interstitial O near the interface of amorphous Al2O3 on amorphous InGa3Zn2O8, 3.6 Å into the amorphous Al2O3 from interface 1, bonded to 1 Al + 1 O at charge +1, bonded to 4 Al at charge -2
functional: hybrid DFT (HSE06)
remark: one site in one model; a metastable level; this method missed its lab check
transition level above valence band of amorphous InGa3Zn2O8 (0/-1): 2.26 eV
transition level below conduction band of amorphous InGa3Zn2O8 (0/-1): 0.60 eV
transition level above valence band of amorphous Al2O3 (0/-1): 1.94 eV
transition level below conduction band of amorphous Al2O3 (0/-1): 3.50 eV
transition level above valence band of amorphous InGa3Zn2O8 (-1/-2): 2.06 eV
transition level below conduction band of amorphous InGa3Zn2O8 (-1/-2): 0.80 eV

substitutional gallium (Ga_Hf) near the interface in an amorphous HfO2-on-InGa3Zn2O8 stack, both layers amorphous, d = 1.5 Å from interface 2 into a-HfO2, local coordination 6 × O
functional: hybrid DFT (HSE06)
remark: one site in one model; involves a charge at which the stack's own anions bond to each other; this method missed its lab check
transition level above valence band of amorphous InGa3Zn2O8 (+1/-1): 1.33 eV
transition level below conduction band of amorphous InGa3Zn2O8 (+1/-1): 1.53 eV
transition level above valence band of amorphous HfO2 (+1/-1): 1.26 eV
transition level below conduction band of amorphous HfO2 (+1/-1): 4.30 eV